Calculated properties

We ran r2SCAN+rVV10 on C5H4N2O2 (P21/m) (at 3 GPa) (remark: doubtful) and found that its conduction-band effective mass is 2.94 m_e.